Computed values

At the PET-OMat-S (machine-learned potential) level, trigonal TiNb₂MoN₄ in #156 (remark: without LO-TO splitting) shows an ω_max(Γ) of 611 cm-1. According to EAM (force field), tetragonal TaPd₆Al in #123 (remark: without LO-TO splitting) has an ω_max(Γ) of 264 cm-1. According to DFT-PBEsol, orthorhombic Sr₂AuSb in #38 (remark: without LO-TO splitting) has an ω_max(Γ) of 138 cm-1. According to DFT-HSE06, tetragonal zinc aluminum selenide in #121 (+2% equibiaxial strain in (110), other strain components zero) (remark: without LO-TO splitting) has an ω_max(Γ) of 404 cm-1. According to DFT-HSE06, InGa3P2Sb2 in Amm2 (on the lattice of InGa3P2As2) (remark: without LO-TO splitting) has an ω_max(Γ) of 378 cm-1. According to DFT-PBEsol, RbF2 in I4/mmm (remark: without LO-TO splitting) has an ω_max(Γ) of 423 cm-1. According to DFT-HSE06, orthorhombic V₂Rh₃ in #71 (remark: without LO-TO splitting) has an ω_max(Γ) of 283 cm-1. At the DFT-PBEsol level, orthorhombic Ti₂TaAl₅ in #47 (remark: without LO-TO splitting) shows an ω_max(Γ) of 359 cm-1. According to DFT-PBEsol, tetragonal ordered In₀.₅Al₀.₅Bi in #115 (constrained to the InAlSb₂ lattice) (remark: without LO-TO splitting) has an ω_max(Γ) of 314 cm-1. According to DFT-PBEsol, AgCd2InS4 in I-42m (remark: without LO-TO splitting) has an ω_max(Γ) of 306 cm-1. At the MACE-MPA-0+D3(BJ) (machine-learned potential) level, rhombohedral RbNaPtH₂ in #160 (remark: without LO-TO splitting) shows an ω_max(Γ) of 2154 cm-1. According to r²SCAN+D3(BJ), rhombohedral cuprous cyanide in #160 (remark: doubtful: it relaxed to a cell whose proportions differ from the given one's by over 8%; without LO-TO splitting) has an ω_max(Γ) of 2203 cm-1. According to SevenNet-0 (machine-learned potential), hexagonal Zr₄B₂SbS in #187 (remark: without LO-TO splitting) has an ω_max(Γ) of 408 cm-1. At the HSE12s level, orthorhombic ZnSc₂In in #47 (remark: without LO-TO splitting) shows an ω_max(Γ) of 233 cm-1. At the DFT-r2SCAN level, hexagonal SrP in #187 (remark: without LO-TO splitting) shows an ω_max(Γ) of 324 cm-1. At the DFT-PBEsol level, tetragonal La₂CaAl in #99 (remark: without LO-TO splitting) shows an ω_max(Γ) of 215 cm-1. At the PET-OMat-S (machine-learned potential) level, tetragonal Sc₃Ru₂Al in #123 (remark: without LO-TO splitting) shows an ω_max(Γ) of 306 cm-1. At the DFT-PBEsol level, chalcopyrite BeGeP₂ (remark: without LO-TO splitting) shows an ω_max(Γ) of 619 cm-1. At the DFT-PBEsol level, SnGeO4 in I-4m2 (at 20 GPa) (remark: without LO-TO splitting) shows an ω_max(Γ) of 901 cm-1. According to r²SCAN+rVV10, rhombohedral Sc₂SeTe₂ in #166 (shear strain of +1.5% between the [11̄00] and [112̄0] directions) (remark: without LO-TO splitting) has an ω_max(Γ) of 271 cm-1. At the MACE-MPA-0 (machine-learned potential) level, ZrSn6 in Fm-3m (remark: without LO-TO splitting) shows an ω_max(Γ) of 151 cm-1. At the DFT-r2SCAN level, rhombohedral InAl₄P₂As₃ in #160 (remark: without LO-TO splitting) shows an ω_max(Γ) of 442 cm-1. At the PET-MAD-S 1.6 (machine-learned potential) level, MgMoO4 in I41/a (remark: without LO-TO splitting) shows an ω_max(Γ) of 855 cm-1. At the DFT-PBEsol level, tetragonal TiAu₂ in #139 ((100)-plane biaxial strain: +1.2%) (remark: without LO-TO splitting) shows an ω_max(Γ) of 220 cm-1. According to DFT-HSE06, orthorhombic Cs₂Cu₂Cl₂IBr in #38 (ε = +4.5% along [001], all other strain components zero) (remark: without LO-TO splitting) has an ω_max(Γ) of 220 cm-1. At the DFT-PBEsol level, rhombohedral InGaAl₃N₅ in #160 ((0001)-plane biaxial strain: -1.5%) (remark: without LO-TO splitting) shows an ω_max(Γ) of 846 cm-1. According to DFT-HSE06, rhombohedral HfSiCSn in #160 (remark: without LO-TO splitting) has an ω_max(Γ) of 869 cm-1. At the DFT-r2SCAN level, monoclinic Sn₃Pb₃S₂Se₄ in #5 ((010)-plane biaxial strain: -0.5%) (remark: without LO-TO splitting) shows an ω_max(Γ) of 201 cm-1. At the DFT-PBEsol level, cubic AuInSn in #216 (remark: without LO-TO splitting) shows an ω_max(Γ) of 115 cm-1. According to DFT-HSE06, Sc2GeTe in R3m (remark: without LO-TO splitting) has an ω_max(Γ) of 269 cm-1. At the DFT-PBEsol level, TiNb5W2Al4 in I4mm (+2.4% shear strain between [110] and [001]) (remark: without LO-TO splitting) shows an ω_max(Γ) of 335 cm-1. According to EAM (force field), cubic CoPt₇ in #225 (remark: without LO-TO splitting) has an ω_max(Γ) of 197 cm-1.